First-principles data

- C5Sc8Si (I-4): HSE06 energy of formation -0.56 eV/atom